First-principles data

PET-OMat-S (machine-learned potential) gives RuCuAl (I4mm) a volume of 13.2 Å³ per atom.
DFT (PBEsol) predicts that Fr2Ag5AuS4 (C2/m) has a volume of 30.8 Å³ per atom.